amorphous InGaZnO4 of low density (5.24 g/cm³), In atom (bonded to 5 O; 2.75 Å from the defect) at interstitial H (charge +1; as a hydroxyl; nearest metals Zn at 2.5 Å, Zn at 2.6 Å, Zn at 2.6 Å, In at 2.7 Å and In at 3.2 Å) | r²SCAN (remark: not checked against measurements; a learned potential made the glass; includes a lasting rearrangement of the glass; without the cell's charged background, about 0.2 eV higher per unit of positive charge; with the core hole its sign may differ) | initial-state indium 1s core-electron binding energy minus its mean value in the film without defects: 0.10 eV | initial-state contribution to the In 1s binding energy shift, referenced to the same atom with no defect present: 0.25 eV